## hexagonal GaN, F at an interstitial site (F_i), charge 0, spin 1/2, about Cs symmetry, nucleus: Ga with 4 N at 1.88 to 1.95 Å, 1.88 Å from the atom with the most spin
PBEsol on HSE06 geometries results
remark: this charge is never the stable one
⁶⁹Ga quadrupole coupling constant: 18.0 MHz
N↑ − N↓ in the atom's Voronoi cell: 0.001 electrons